First-principles data

zinc-blende GaAs (F$\bar{4}$3m, #216), vanadium replacing gallium, charge -1, spin 3/2, about C3v symmetry, nucleus: As with 4 Ga at 2.44 to 2.45 Å, 6.08 Å from the atom with the most spin, mean of 3 alike by r2SCAN on HSE06 geometries → ⁷⁵As NQCC -7.05 MHz, spin-up minus spin-down electron count in the atom's Voronoi cell 0.001 electrons
Mo(110)-(2×1)-O (θ = 1/2, 3-fold hollow sites), C atom (bonded to 3 H and N; C-N 1.45 Å) of intact adsorbed HfCp(NMe2)3, adsorbate coverage of 0.89 per nm² by RPBE ΔSCF on r2SCAN+rVV10 geometries (remark: not checked against measurements; at best metastable, as a reacted form is lower; the hole is probably overscreened in this small cell) → E$_B$(C 1s) + Φ(adsorbate-free surface) − E$_B$(C 1s, C bonded to 3 H and N in gas-phase HfCp(NMe2)3) -0.61 eV
Ge(111), with one H on each top Ge atom, etch step (*Ge)3Ge(NH2) + H2O(g) → (*Ge)2Ge(NH2)(OH) + *GeH (H2O breaking the Ge-Ge back bond), 1.25 nm² cell by r2SCAN+rVV10 → Ge-O distance at the transition state (a bond that the reaction forms) 1.91 Å, Ge-H distance at the transition state (a bond that the reaction forms) 1.72 Å, scissile O–H bond length in the transition structure 1.25 Å, TS bond distance of the Ge–Ge bond cleaved in the reaction 3.46 Å, TS imag. freq. (lower limit) 758 cm⁻¹
H-terminated Si(100)-(2×1) (one H per dimer atom), one impact of a neutral 25 eV Kr atom, incident along the surface normal, aim point 0.1 Å from the topmost Si, trajectory 0.58 Å from H (1.4 Å above the top) and 0.10 Å from a top Si, T = 0 K, at peak force on the projectile by DFT (r2SCAN) (remark: not checked against measurements; one trajectory, not a mean) → relative potential energy (reference: substrate at rest, projectile far from the surface) 8.73 eV
Si0.5Ge0.5(100)-(2×1), with one Cl on each dimer atom, In atom (in CH3In; bonded to C, and to Cl and Si of the surface) of reacted InMe3 (split into CH3ClIn (with Cl from the slab, on Si) and C2H6 (with no bond to the surface)), coverage 0.82 per nm² by HSE06 ΔSCF on r2SCAN+rVV10 geometries (remark: its lab check passed, but had no case like this; one random arrangement of the alloy; its calibration, in a metal, may not carry over; other products may be lower) → BE(In 3d5/2) relative to E$_{vac}$ of the surface prior to adsorption (single-line experimental calibration) 450.32 eV
aluminum substituting for Si at the Σ9 (221)[1$\bar{1}$0] symmetric tilt grain boundary in fluorite CoSi$_2$, solute coverage 0.79 atoms/nm² by r2SCAN + Landauer transport (remark: this method missed its lab check on pure metals' clean boundaries; may not be converged) → additional specific resistance due to the solute -0.080 fΩ m², AR 1.90 fΩ m², ⟨R⟩, average electron reflection probability 60.7 %, areal Landauer conductance 0.3197 ×10¹⁵ S/m²
interstitial O near the interface of amorphous HfO2 on amorphous Al2O3, 4.9 Å into the amorphous Al2O3 from interface 1, bonded to 2 Al + 1 O at charge 0, bonded to 3 Al at charge -2 by DFT (r2SCAN) (remark: one site in one model; the defect moves or rebonds away from this site; not converged with the cell's size; its depth differs with its charge; the same calculation in HSE06 missed its lab check) → effective electron correlation energy, U_eff, of the defect in charge state -1 -0.25 eV
In atom dissolved interstitially in amorphous W$_{64}$B$_{20}$N$_{16}$, geometry-optimized from the largest cavities, site average by PBEsol on r2SCAN geometries (remark: the same calculation in r2SCAN missed its lab check; a learned potential made the glass; other atoms move most in some hops; some hops don't start from their lowest state; single hops understate the barrier to diffusion) → lowest single-hop migration barrier 2.45 eV, solution energy at the saddle point of the lowest-barrier hop, relative to bulk In 4.63 eV
amorphous InGaZnO$_4$ with 6.9 OH/nm², band of the Hf-Cl stretch of Cl bonded to Hf (one mode per cell) at the reacting site after the step O-H* + O-HfCl3* → (O)2HfCl2* + HCl (earlier: HfCl4 binds at O-H and loses Cl as HCl), cell covering 1.2 square nanometres by rev-vdW-DF2 (remark: such values missed their lab check in r2SCAN+rVV10; one small patch, and a learned potential made the glass; the product may have lower forms; less sure, as it couples to atoms that were held) → harmonic wavenumber 335 cm⁻¹
β-Ga$_2$O$_3$, $\mathrm{C_{O}}$-$\mathrm{Si_{Ga}}$ complex, charge 0, spin 1/2, on the Ga site with 4 O at a mean 1.84 Å and the O site with 3 Ga at a mean 1.87 Å, about C1 symmetry, nucleus: O with 3 Ga at 1.85 to 1.93 Å, 2.76 Å from the atom with the most spin by hybrid DFT (HSE06) → atomic p spin population ρ$_p$ (PAW sphere) 0.032 electrons
reaction Ta(NH2)Cp(CO)2* → TaCp(CO)2* + NH2* on N-terminated ε-TaN(10-11) by harmonic transition-state theory on r2SCAN+rVV10//rev-vdW-DF2 (remark: the same calculation in rev-vdW-DF2 missed its lab check on barriers; further bonds break past the saddle) → log10 k$_f$(200 °C) in s⁻¹ 7.8, log10 k$_f$(300 °C) in s⁻¹ 8.7, log10 k$_f$(400 °C) in s⁻¹ 9.4
wet-etch step in which aqueous H$_2$PO$_4$⁻ breaks the Si-N bond of the SiCN cluster model Si(CH$_3$)$_3$-NHSiH$_3$, 1 M etchant, +3 explicit H2O, direct reaction, no adduct formed by r2SCAN-D4/SMD//B3LYP-D4 (remark: this method missed its lab check; ωB97M-V's Si-N barriers are far below those from measured etch rates) → overall free-energy barrier ΔG‡ (25 °C, largest climb from the reactants or any earlier minimum) 85.0 kJ/mol, per-bond log10 TST rate (rate in s⁻¹) for 1 M etchant at T = 25 °C -2.1